Relaxed structures from a DFT study of N on O's site near the interface of Al2O3 on GaN(0001)

They can include metastable forms and reference structures, such as a clean host or a free molecule. Learned potentials proposed many of the starting structures, and made any amorphous part.

A periodic cell (Al52Ga75H4N76O78, net moment 1 μB), relaxed in r2SCAN:
285
Lattice="11.4785 0 0 -0.4415 11.47 0 -0.3313 -0.3754 23.6772" pbc="T T T"
N 2.564 4.038 0.061
N 10.983 4.809 0.13
N 4.819 6.325 0.096
N 3.949 9.383 0.12
N 0.858 10.158 0.137
N 6.575 0.225 0.249
N 0.376 1.732 0.22
N 8.77 2.476 0.163
N 7.908 5.5 0.238
N 1.736 7.095 0.253
N 10.139 7.857 0.336
N 9.236 10.921 0.337
N 7.035 8.593 0.484
Ga 5.199 1.53 0.665
Ga 2.198 2.235 0.711
Ga 4.351 4.526 0.714
Ga 10.508 3.038 0.797
Ga 7.383 3.717 0.765
Ga 1.263 5.273 0.792
Ga 6.572 6.76 0.808
Ga 3.538 7.602 0.785
Ga 5.677 9.904 0.799
Ga 2.624 10.667 0.762
Ga 8.345 0.733 0.879
Ga 9.661 6.048 0.87
Ga 0.422 8.397 0.874
Ga 8.818 9.13 0.928
Ga 11.016 11.397 0.862
N 5.217 1.474 2.664
N 2.148 2.229 2.682
N 10.534 2.998 2.748
N 7.425 3.739 2.733
N 4.341 4.527 2.692
N 1.261 5.288 2.74
N 3.478 7.587 2.734
N 2.593 10.647 2.721
N 8.324 0.708 2.807
N 9.659 6.042 2.804
N 6.557 6.809 2.767
N 0.404 8.358 2.802
N 5.673 9.886 2.759
N 10.997 11.408 2.793
N 8.783 9.115 2.855
Ga 3.47 0.963 3.35
Ga 5.655 3.241 3.347
Ga 6.535 0.213 3.374
Ga 0.392 1.731 3.385
Ga 8.762 2.496 3.402
Ga 2.586 4.005 3.355
Ga 10.985 4.769 3.412
Ga 7.876 5.521 3.381
Ga 4.786 6.298 3.369
Ga 1.719 7.063 3.397
Ga 10.111 7.828 3.431
Ga 6.992 8.603 3.406
Ga 3.907 9.373 3.38
Ga 0.844 10.141 3.422
Ga 9.219 10.912 3.434
N 6.536 0.195 5.325
N 3.446 0.948 5.309
N 0.371 1.709 5.337
N 5.656 3.237 5.304
N 2.562 3.997 5.316
N 7.87 5.531 5.329
N 4.776 6.303 5.319
N 1.69 7.052 5.346
N 3.89 9.365 5.329
N 8.762 2.48 5.352
N 10.968 4.76 5.36
N 10.09 7.82 5.371
N 6.987 8.605 5.353
N 0.811 10.119 5.362
N 9.207 10.896 5.375
Ga 4.331 4.513 5.933
Ga -0.063 -0.072 6.005
Ga 8.303 0.691 5.978
Ga 5.205 1.458 5.957
Ga 2.128 2.215 5.978
Ga 10.53 2.974 5.995
Ga 7.421 3.749 5.958
Ga 1.249 5.272 5.995
Ga 9.632 6.034 5.979
Ga 6.548 6.811 5.954
Ga 3.453 7.579 5.962
Ga 0.373 8.332 6
Ga 8.764 9.103 5.988
Ga 5.654 9.882 5.968
Ga 2.57 10.64 5.982
N 8.295 0.669 7.928
N 5.182 1.449 7.902
N 2.105 2.201 7.936
N 10.525 2.954 7.949
N 7.416 3.742 7.905
N 4.319 4.515 7.872
N 9.614 6.023 7.925
N 6.545 6.819 7.897
N 3.434 7.578 7.907
N 0.357 8.314 7.95
N 8.769 9.091 7.935
N 5.638 9.884 7.914
N 2.543 10.628 7.928
N -0.067 -0.096 7.957
N 1.225 5.263 7.964
Ga 8.739 2.454 8.539
Ga 5.636 3.234 8.503
Ga 2.578 3.978 8.54
Ga 4.773 6.302 8.49
Ga 6.98 8.618 8.524
Ga 6.514 0.201 8.569
Ga 3.428 0.929 8.584
Ga 0.354 1.669 8.626
Ga 10.91 4.75 8.58
Ga 7.845 5.53 8.555
Ga 1.685 7.058 8.58
Ga 10.072 7.79 8.588
Ga 3.871 9.365 8.55
Ga 0.799 10.085 8.616
Ga 9.198 10.88 8.582
N 5.618 3.244 10.426
N 4.77 6.313 10.41
N 6.478 0.238 10.521
N 3.388 0.911 10.535
N 8.729 2.449 10.471
N 2.594 3.966 10.496
N 7.804 5.527 10.512
N 10.062 7.749 10.54
N 6.977 8.658 10.455
N 3.848 9.368 10.49
N 9.206 10.878 10.526
N 0.334 1.628 10.614
N 10.869 4.739 10.553
N 1.691 7.025 10.56
N 0.796 10.015 10.578
Ga 7.379 3.714 11.036
Ga 1.22 5.209 10.989
Ga 10.463 2.92 11.125
Ga 4.366 4.549 11.062
Ga 6.499 6.857 11.066
Ga 3.481 7.578 11.091
Ga 8.761 9.1 11.091
Ga 5.624 9.91 11.082
Ga 8.275 0.667 11.171
Ga 5.13 1.511 11.167
Ga 2.112 2.202 11.183
Ga 0.331 8.233 11.246
Ga 2.53 10.602 11.213
Ga 9.524 6.014 11.264
Ga -0.522 11.265 11.286
H 8.331 0.63 12.704
O 7.276 3.338 12.849
O 1.114 5.012 12.818
O 6.542 7.35 12.834
O 4.724 1.935 12.927
O 4.743 4.765 12.906
O 3.84 7.486 12.897
O 9.028 8.936 12.92
O 5.306 9.956 12.898
O 1.789 2.423 13.013
O 10.362 2.98 13.059
O 8.994 6.106 13.113
O -0.287 10.686 13.076
O 2.528 10.805 13.105
O 0.194 7.84 13.151
Al 5.559 3.286 13.716
Al 8.094 7.641 13.663
Al 8.685 2.851 13.848
Al 0.479 3.573 13.752
Al 5.262 8.337 13.83
Al 3.982 6.036 13.915
Al 0.822 6.367 13.907
Al 10.526 9.186 14.049
Al 4.132 10.823 13.963
Al 1.087 11.124 14.295
Al 2.803 2.367 14.48
O 8.599 1.291 14.739
O -0.316 5.211 14.768
O 2.386 6.193 14.765
Al 9.309 5.69 14.874
O 6.909 8.571 14.857
O 5.466 0.451 15.005
O 4.054 3.569 14.958
O 4.223 9.373 15.015
O 0.362 0.781 15.126
O 8.918 3.984 15.133
O 5.038 6.807 15.065
O 9.598 7.588 15.072
O 2.973 0.74 15.232
O 6.597 2.919 15.18
O 0.629 9.62 15.222
O 9.382 10.211 15.2
Al 10.097 0.466 15.329
O 1.316 3.142 15.322
Al 6.969 1.132 15.585
O 7.493 5.916 15.666
Al 7.898 9.6 15.928
Al 7.389 4.174 16.214
Al 6.416 7.276 16.173
Al 4.444 0.838 16.498
Al 2.387 6.519 16.511
O 7.186 11.042 16.546
Al 0.574 1.961 16.593
Al -0.113 5.024 16.551
Al 4.232 3.946 16.672
Al 4.022 9.132 16.724
O 10.28 1.397 16.803
O 2.492 8.245 16.842
O 9.748 5.767 16.878
O 0.704 6.491 16.891
Al 9.544 7.565 16.944
Al 0.884 9.107 16.881
O 7.912 8.229 17.067
O 6.12 1.405 17.21
O 5.837 4.455 17.245
O 3.772 2.36 17.303
O 3.16 5.202 17.39
O 5.215 7.978 17.406
O 10.648 8.87 17.412
O -0.016 3.543 17.465
O 3.934 10.767 17.456
O 8.453 3.686 17.7
Al 9.472 2.319 18.008
Al 7.076 0.276 18.08
O 1.376 1.415 18.101
Al 9.127 5.173 18.482
O 1.423 9.903 18.451
O 8.451 1.06 18.772
Al 3.4 2.364 19.035
Al 5.855 4.65 19.029
O 9.452 7.075 18.972
Al 10.25 9.405 19.08
Al 1.481 0.042 19.196
O 7.459 5.461 19.199
Al 0.318 3.396 19.325
O 4.647 5.963 19.344
Al 4.943 7.709 19.255
O 3.61 8.89 19.327
Al 4.023 10.682 19.348
O 5.834 10.784 19.311
O -0.686 11.07 19.32
O 2.158 3.659 19.352
O 10.704 4.927 19.395
Al 2.919 5.321 19.377
O 10.473 2.212 19.484
O 1.687 6.633 19.468
O 3.332 0.635 19.566
Al 1.82 8.474 19.622
O 8.636 10.033 19.554
O 4.904 3.265 19.66
O 6.593 8.156 19.651
Al 9.815 0.51 19.774
Al -0.176 6.591 19.815
Al 7.896 7.044 19.896
O -0.02 8.373 19.875
Al 7 9.771 20.171
O 1.525 -0.146 21.173
O 0.539 3.595 21.285
O 3.124 5.096 21.279
O 4.56 7.628 21.334
O 3.907 10.645 21.29
O 6.763 2.048 21.375
O 1.902 8.773 21.428
O 9.405 0.675 21.502
O 3.46 2.31 21.52
O 5.941 4.798 21.517
Al 5.319 2.98 21.552
O 8.938 3.87 21.619
O -0.509 6.304 21.576
N 8.221 6.807 21.611
Al 3.165 0.502 21.683
Al 2.255 3.651 21.839
O 10.159 9.312 21.814
O 7.181 9.978 21.842
Al 10.624 4.528 21.912
Al 4.562 5.961 21.88
Al 3.617 8.996 21.919
Al 0.481 9.772 21.92
Al 8.367 2.131 21.954
Al 7.656 5.159 22.05
Al 9.751 7.518 22.175
Al 8.785 10.472 22.185
H 6.352 -0.228 22.909
H 0.002 1.32 22.877
H 1.355 6.744 22.91
N 3.131 0.554 23.657
N 5.308 2.914 23.656

A periodic cell (Al52Ga75H4N76O78, charge -1), relaxed in r2SCAN:
285
Lattice="11.4785 0 0 -0.4415 11.47 0 -0.3313 -0.3754 23.6772" pbc="T T T"
N 5.607 3.24 0.023
N 2.531 4.014 0.076
N 0.81 10.116 0.102
N 0.333 1.685 0.224
N 8.72 2.438 0.155
N 10.948 4.729 0.206
N 4.789 6.286 0.169
N 3.902 9.37 0.175
N 6.532 0.166 0.265
N 7.857 5.46 0.289
N 1.694 7.053 0.272
N 9.178 10.867 0.253
N 10.052 7.82 0.419
N 6.953 8.574 0.364
Ga 5.162 1.492 0.703
Ga 2.155 2.206 0.71
Ga 4.318 4.482 0.749
Ga 10.459 2.984 0.824
Ga 7.347 3.683 0.8
Ga 1.22 5.245 0.82
Ga 9.638 6.061 0.839
Ga 3.474 7.571 0.804
Ga 0.304 8.329 0.787
Ga 2.555 10.633 0.775
Ga 10.961 11.335 0.826
Ga 8.315 0.687 0.854
Ga 6.551 6.751 0.899
Ga 8.768 9.05 0.901
Ga 5.634 9.849 0.898
N 5.184 1.442 2.695
N 2.113 2.2 2.688
N 4.307 4.493 2.726
N 2.548 10.625 2.734
N 8.288 0.676 2.791
N 10.496 2.95 2.771
N 7.391 3.701 2.766
N 1.231 5.254 2.769
N 9.62 5.99 2.822
N 6.526 6.779 2.829
N 3.445 7.56 2.757
N 0.382 8.333 2.786
N 5.628 9.863 2.821
N 10.95 11.372 2.768
N 8.72 9.105 2.86
Ga 6.508 0.189 3.394
Ga 3.43 0.935 3.358
Ga 0.357 1.687 3.379
Ga 8.729 2.456 3.413
Ga 5.624 3.212 3.368
Ga 2.549 3.975 3.37
Ga 10.944 4.737 3.411
Ga 7.857 5.486 3.402
Ga 4.75 6.271 3.39
Ga 1.672 7.045 3.392
Ga 10.073 7.803 3.361
Ga 6.964 8.58 3.431
Ga 3.856 9.347 3.399
Ga 0.795 10.099 3.405
Ga 9.179 10.876 3.427
N 6.516 0.179 5.343
N 3.42 0.928 5.32
N 0.347 1.683 5.339
N 5.634 3.217 5.326
N 2.539 3.973 5.335
N 4.748 6.282 5.342
N 10.061 7.801 5.347
N 3.858 9.347 5.348
N 8.736 2.454 5.366
N 10.944 4.733 5.37
N 7.844 5.504 5.356
N 1.663 7.031 5.353
N 6.96 8.585 5.379
N 0.78 10.101 5.358
N 9.181 10.88 5.377
Ga 4.308 4.492 5.942
Ga 11.388 -0.095 6.001
Ga 8.284 0.668 5.99
Ga 5.18 1.439 5.963
Ga 2.101 2.192 5.982
Ga 10.508 2.952 5.994
Ga 7.402 3.727 5.973
Ga 1.222 5.253 5.991
Ga 9.614 6.021 5.968
Ga 6.526 6.79 5.96
Ga 3.42 7.558 5.964
Ga 0.338 8.311 5.98
Ga 8.748 9.08 5.978
Ga 5.628 9.864 5.971
Ga 2.534 10.62 5.98
N 8.283 0.658 7.941
N 5.166 1.44 7.908
N 2.088 2.188 7.944
N 7.406 3.726 7.926
N 4.308 4.501 7.883
N 9.604 6.011 7.926
N 6.534 6.808 7.907
N 3.416 7.565 7.91
N 0.339 8.303 7.942
N 8.758 9.082 7.935
N 5.622 9.879 7.92
N 2.521 10.618 7.929
N -0.084 -0.109 7.957
N 10.512 2.942 7.956
N 1.21 5.251 7.966
Ga 5.624 3.221 8.51
Ga 2.562 3.971 8.533
Ga 4.761 6.294 8.483
Ga 6.97 8.612 8.515
Ga 3.854 9.355 8.535
Ga 6.501 0.196 8.569
Ga 3.414 0.916 8.577
Ga 0.336 1.653 8.624
Ga 8.733 2.44 8.551
Ga 10.899 4.741 8.581
Ga 7.839 5.523 8.556
Ga 1.666 7.048 8.572
Ga 10.059 7.78 8.584
Ga 0.777 10.07 8.611
Ga 9.187 10.867 8.587
N 5.616 3.237 10.439
N 4.769 6.316 10.402
N 6.973 8.666 10.448
N 6.471 0.253 10.52
N 3.387 0.904 10.53
N 8.738 2.442 10.488
N 2.592 3.967 10.488
N 7.807 5.528 10.521
N 10.057 7.747 10.538
N 3.841 9.368 10.47
N 9.204 10.88 10.535
N 0.326 1.615 10.613
N 10.871 4.737 10.562
N 1.685 7.022 10.555
N 0.782 10.006 10.575
Ga 7.386 3.712 11.027
Ga 4.365 4.554 11.047
Ga 1.222 5.209 10.994
Ga 2.105 2.196 11.146
Ga 10.476 2.92 11.139
Ga 6.498 6.864 11.057
Ga 3.475 7.582 11.067
Ga 8.759 9.101 11.09
Ga 5.614 9.921 11.06
Ga 8.269 0.662 11.187
Ga 5.115 1.512 11.171
Ga 2.519 10.59 11.194
Ga 9.529 6.017 11.273
Ga 0.325 8.226 11.251
Ga -0.523 11.253 11.306
H 8.299 0.6 12.72
O 7.31 3.338 12.841
O 1.154 5.024 12.83
O 6.559 7.382 12.817
O 4.797 4.793 12.878
O 3.858 7.513 12.869
O 9.052 8.958 12.916
O 5.285 10.023 12.865
O 4.686 1.964 12.959
O 1.833 2.422 12.968
O 10.424 3.003 13.078
O 9.042 6.147 13.13
O 0.219 7.834 13.15
O -0.272 10.675 13.104
O 2.513 10.788 13.069
Al 5.61 3.32 13.71
Al 8.112 7.669 13.65
Al 0.57 3.568 13.764
Al 5.264 8.41 13.78
Al 8.741 2.912 13.859
Al 4.037 6.067 13.882
Al 0.878 6.383 13.922
Al 4.108 10.933 13.951
Al 10.537 9.167 14.09
Al 1.116 11.048 14.31
Al 2.95 2.328 14.359
O 8.696 1.349 14.742
O -0.23 5.255 14.833
O 2.456 6.211 14.76
O 6.929 8.658 14.8
O 4.133 3.597 14.92
Al 9.391 5.774 14.906
O 4.208 9.439 14.947
O 5.584 0.472 14.974
O 5.08 6.864 15.019
O 3.139 0.68 15.131
O 8.962 4.071 15.112
O 9.62 7.667 15.099
O 0.489 0.746 15.184
O 6.673 2.967 15.163
O 9.427 10.274 15.2
Al 10.204 0.516 15.34
O 1.467 3.095 15.271
O 0.648 9.546 15.264
Al 7.057 1.184 15.56
O 7.533 5.984 15.648
Al 7.931 9.675 15.886
Al 6.472 7.355 16.084
Al 7.44 4.243 16.195
Al 4.54 0.86 16.463
Al 2.481 6.566 16.497
O 7.237 11.113 16.534
Al 0.704 2.036 16.591
Al 4.278 3.966 16.637
Al -0.053 5.186 16.637
Al 4.036 9.224 16.635
O 10.395 1.533 16.761
O 0.769 6.707 16.83
O 9.796 5.874 16.881
O 2.597 8.274 16.876
Al 0.856 8.934 16.933
O 7.87 8.314 17.02
Al 9.504 7.663 17.069
O 6.165 1.476 17.176
O 3.804 2.369 17.208
O 5.873 4.492 17.226
O 5.248 8.064 17.269
O 0.173 3.65 17.436
O 3.219 5.229 17.379
O 10.636 8.916 17.549
O 3.998 10.798 17.453
O 8.531 3.775 17.645
Al 9.519 2.397 17.96
Al 7.122 0.369 18.051
O 1.553 1.47 18.119
Al 9.161 5.261 18.485
O 1.502 9.858 18.491
O 8.489 1.167 18.71
Al 3.264 2.328 18.891
Al 5.855 4.628 19.023
O 9.287 7.108 18.957
Al 5.009 7.725 18.978
O -0.181 -0.297 19.208
Al 1.553 0.025 19.193
O 7.465 5.374 19.232
Al 0.335 3.482 19.345
O 10.78 5.034 19.297
Al 10.333 9.459 19.327
O 5.881 10.86 19.278
O 10.512 2.283 19.425
O 2.162 3.698 19.371
Al 3.014 5.296 19.411
O 4.713 6.04 19.378
O 3.743 8.858 19.44
O 8.658 10.172 19.386
Al 4.074 10.696 19.369
O 1.825 6.622 19.481
O 3.414 0.644 19.563
O 4.791 3.316 19.593
O 6.595 8.171 19.557
Al 1.895 8.451 19.64
Al 9.853 0.564 19.71
Al 7.837 6.966 19.923
O 0.07 8.273 19.881
Al 7.085 9.797 19.93
Al 0.009 6.527 20.064
O 1.618 -0.156 21.134
O 6.694 2.031 21.343
O 0.53 3.482 21.29
O 3.151 5.118 21.314
O 3.983 10.663 21.327
O 9.256 0.687 21.409
O 1.981 8.77 21.437
O 10.28 9.769 21.404
Al 5.247 2.952 21.55
O 3.46 2.314 21.567
O 8.912 3.876 21.644
O 5.873 4.702 21.564
Al 3.198 0.51 21.703
O -0.28 6.063 21.675
N 7.782 6.811 21.657
O 4.9 7.72 21.706
O 7.252 9.714 21.67
Al 2.238 3.651 21.85
Al 8.295 2.139 21.942
Al 0.503 9.784 21.892
Al 10.651 4.464 22.014
Al 4.59 5.92 21.978
Al 3.651 9.032 21.985
Al 7.592 5.105 22.106
Al 8.85 10.473 22.098
Al 6.688 8.08 22.223
H 6.222 -0.246 22.921
H -0.031 1.303 22.879
H 1.241 6.642 22.931
N 3.101 0.522 23.674

A periodic cell (Al52Ga75H4N76O78, charge -1), relaxed in r2SCAN:
285
Lattice="11.4785 0 0 -0.4415 11.47 0 -0.3313 -0.3754 23.6772" pbc="T T T"
N 8.737 2.454 0.122
N 2.526 4.013 0.084
N 10.952 4.794 0.125
N 7.85 5.471 0.102
N 0.809 10.099 0.054
N 6.537 0.178 0.247
N 0.336 1.694 0.198
N 4.758 6.267 0.17
N 6.952 8.573 0.191
N 3.908 9.372 0.196
N 1.697 7.068 0.265
N 10.083 7.846 0.325
N 9.159 10.89 0.292
Ga 5.161 1.488 0.676
Ga 2.159 2.201 0.7
Ga 7.352 3.732 0.697
Ga 2.552 10.633 0.749
Ga 10.469 3.02 0.766
Ga 4.319 4.475 0.75
Ga 1.22 5.252 0.799
Ga 9.566 6.022 0.79
Ga 6.572 6.757 0.768
Ga 3.495 7.575 0.815
Ga 0.359 8.366 0.848
Ga 5.671 9.833 0.841
Ga 10.968 11.338 0.798
Ga 8.304 0.727 0.854
Ga 8.691 9.072 0.876
N 5.185 1.445 2.674
N 2.114 2.207 2.677
N 10.503 2.976 2.725
N 7.396 3.72 2.704
N 4.309 4.494 2.72
N 1.23 5.268 2.748
N 6.532 6.791 2.746
N 2.545 10.628 2.719
N 10.958 11.379 2.747
N 8.291 0.692 2.787
N 9.617 6.019 2.76
N 3.443 7.566 2.76
N 0.368 8.337 2.789
N 8.729 9.093 2.815
N 5.646 9.864 2.783
Ga 3.434 0.941 3.344
Ga 5.639 3.217 3.34
Ga 6.509 0.191 3.373
Ga 0.354 1.702 3.357
Ga 8.73 2.483 3.376
Ga 2.55 3.981 3.358
Ga 10.941 4.755 3.384
Ga 7.844 5.501 3.354
Ga 4.769 6.277 3.358
Ga 1.681 7.046 3.396
Ga 10.064 7.806 3.385
Ga 6.96 8.572 3.402
Ga 3.871 9.36 3.376
Ga 0.8 10.119 3.407
Ga 9.182 10.883 3.396
N 6.52 0.185 5.326
N 3.425 0.937 5.309
N 0.349 1.694 5.32
N 8.744 2.469 5.337
N 5.642 3.224 5.305
N 2.541 3.984 5.323
N 10.945 4.748 5.344
N 7.851 5.516 5.317
N 4.76 6.29 5.318
N 1.668 7.041 5.348
N 10.066 7.808 5.344
N 3.867 9.357 5.332
N 6.969 8.589 5.353
N 0.786 10.108 5.354
N 9.187 10.882 5.351
Ga 4.315 4.501 5.927
Ga 6.534 6.795 5.947
Ga 11.392 -0.083 5.992
Ga 8.291 0.68 5.964
Ga 5.187 1.448 5.952
Ga 2.105 2.202 5.973
Ga 10.512 2.964 5.98
Ga 7.409 3.738 5.951
Ga 1.226 5.26 5.987
Ga 9.613 6.024 5.963
Ga 3.435 7.566 5.953
Ga 0.347 8.32 5.985
Ga 8.749 9.091 5.972
Ga 5.637 9.87 5.958
Ga 2.546 10.63 5.976
N 8.294 0.667 7.919
N 5.175 1.45 7.9
N 2.097 2.199 7.937
N 10.521 2.951 7.944
N 7.415 3.738 7.905
N 4.314 4.511 7.874
N 9.609 6.02 7.918
N 6.543 6.813 7.896
N 3.427 7.573 7.904
N 0.348 8.311 7.942
N 8.767 9.09 7.926
N 5.633 9.882 7.908
N 2.534 10.629 7.927
N -0.074 -0.096 7.951
N 1.218 5.259 7.962
Ga 8.739 2.45 8.541
Ga 5.635 3.233 8.503
Ga 2.572 3.978 8.542
Ga 4.77 6.3 8.488
Ga 6.979 8.616 8.514
Ga 3.865 9.363 8.539
Ga 6.512 0.202 8.556
Ga 3.423 0.931 8.583
Ga 0.35 1.668 8.629
Ga 10.905 4.748 8.579
Ga 7.844 5.528 8.556
Ga 1.678 7.055 8.575
Ga 10.067 7.787 8.584
Ga 0.79 10.082 8.611
Ga 9.195 10.878 8.578
N 5.63 3.254 10.43
N 4.782 6.321 10.411
N 6.989 8.668 10.446
N 6.487 0.251 10.504
N 3.399 0.925 10.538
N 8.741 2.451 10.479
N 2.601 3.975 10.504
N 7.815 5.534 10.519
N 10.07 7.752 10.539
N 3.854 9.376 10.478
N 9.217 10.886 10.525
N 0.346 1.634 10.625
N 10.876 4.744 10.555
N 1.698 7.029 10.559
N 0.801 10.018 10.576
Ga 7.393 3.72 11.044
Ga 1.225 5.216 11.004
Ga 10.476 2.928 11.142
Ga 4.377 4.558 11.067
Ga 6.512 6.871 11.07
Ga 3.49 7.588 11.084
Ga 8.773 9.109 11.092
Ga 5.632 9.924 11.063
Ga 8.28 0.669 11.177
Ga 5.146 1.521 11.168
Ga 2.123 2.213 11.2
Ga 2.538 10.611 11.204
Ga 9.536 6.021 11.277
Ga 0.339 8.236 11.254
Ga -0.511 11.27 11.298
H 8.311 0.611 12.71
O 1.107 5.032 12.835
O 6.586 7.392 12.831
O 4.784 1.94 12.941
O 7.314 3.366 12.864
O 4.774 4.783 12.909
O 3.881 7.514 12.884
O 9.075 8.965 12.919
O 5.33 10.005 12.876
O 1.834 2.455 13.036
O 10.396 3.003 13.077
O 9.037 6.135 13.133
O -0.251 10.709 13.091
O 2.553 10.832 13.084
O 0.227 7.853 13.159
Al 5.603 3.311 13.74
Al 8.142 7.676 13.666
Al 0.51 3.595 13.792
Al 5.296 8.391 13.809
Al 8.723 2.903 13.879
Al 4.03 6.073 13.912
Al 0.84 6.38 13.941
Al 4.159 10.904 13.942
Al 10.567 9.2 14.076
Al 1.131 11.136 14.302
Al 2.848 2.396 14.513
O 8.658 1.331 14.744
O -0.283 5.225 14.823
O 2.431 6.202 14.756
O 6.965 8.632 14.849
Al 9.341 5.742 14.919
O 5.542 0.474 15.006
O 4.119 3.596 14.982
O 5.088 6.865 15.048
O 4.246 9.428 14.971
O 9.655 7.633 15.095
O 3.057 0.737 15.199
O 0.425 0.785 15.173
O 6.657 2.976 15.21
O 8.971 4.024 15.165
O 0.707 9.625 15.225
O 9.439 10.254 15.21
Al 10.151 0.508 15.366
O 1.368 3.142 15.351
Al 7.03 1.177 15.589
O 7.524 5.947 15.636
Al 7.962 9.645 15.947
Al 6.502 7.325 16.126
Al 7.457 4.224 16.279
Al 4.507 0.847 16.498
Al 2.416 6.509 16.505
Al 0.631 1.988 16.637
Al -0.159 5.081 16.634
O 7.257 11.101 16.562
Al 4.327 3.969 16.713
Al 4.065 9.17 16.663
O 10.331 1.463 16.829
O 2.58 8.232 16.834
O 9.724 5.826 16.937
O 0.732 6.532 16.866
Al 0.965 9.108 16.891
Al 9.629 7.615 17.034
O 7.97 8.267 17.07
O 6.152 1.454 17.199
O 3.805 2.37 17.265
O 5.907 4.522 17.339
O 5.314 8.055 17.333
O 3.211 5.217 17.398
O 10.751 8.939 17.426
O 0.013 3.575 17.509
O 3.98 10.766 17.456
O 8.514 3.816 17.739
Al 9.558 2.46 18.027
Al 7.144 0.382 18.083
O 1.513 1.395 18.109
O 1.55 9.869 18.465
Al 9.044 5.368 18.696
O 8.496 1.196 18.759
Al 3.292 2.325 18.961
O 9.719 7.228 18.958
Al 5.059 7.689 19.057
Al 10.255 9.313 19.125
Al 1.525 -0.015 19.208
Al 5.876 4.632 19.177
O 2.13 3.685 19.347
O 5.895 10.838 19.263
O -0.638 11.033 19.305
Al 0.303 3.488 19.398
Al 2.923 5.33 19.382
O 4.64 6.014 19.401
O 1.672 6.652 19.441
O 3.73 8.825 19.407
O 8.668 10.138 19.372
Al 4.088 10.664 19.368
O 10.569 2.203 19.494
O 10.689 4.97 19.456
O 3.388 0.612 19.598
O 4.798 3.263 19.649
O 7.511 5.165 19.642
Al 9.857 0.509 19.695
Al 1.933 8.459 19.652
Al -0.2 6.679 19.832
O 6.464 8.152 19.9
Al 7.093 9.724 19.9
O 0.111 8.514 20.064
O 1.576 -0.268 21.14
O 0.533 3.635 21.313
O 3.051 5.146 21.303
O 3.969 10.627 21.327
O 9.326 0.638 21.424
O 6.72 2.054 21.353
O 5.801 4.744 21.526
O 2.037 8.664 21.473
O 3.402 2.295 21.556
Al 5.245 2.94 21.554
O 8.959 3.847 21.58
Al 7.61 5.175 21.631
O 10.88 6.339 21.581
Al 3.162 0.465 21.681
N 8.048 6.911 21.706
O 4.831 7.648 21.742
O 7.213 9.801 21.661
O 10.063 9.296 21.76
Al 0.468 9.603 21.779
Al 8.337 2.14 21.907
Al 2.233 3.656 21.87
Al 10.597 4.547 21.914
Al 6.682 8.048 21.893
Al 4.501 5.9 21.98
Al 3.672 9.001 22.014
Al 9.629 7.512 22.149
Al 8.765 10.472 22.146
H 6.252 -0.237 22.904
H -0.021 1.297 22.854
H 1.34 6.721 22.922
N 3.093 0.518 23.658
N 5.259 2.862 23.663
